{"formula": "Sr2ZnN2", "sg": "I4/mmm", "case": "+2% biaxial strain in the (001) plane, other dimensions held", "xc": "PBE", "lowest Γ-point phonon frequency excluding acoustic modes (imaginary reported as negative) [cm^-1]": 107.4}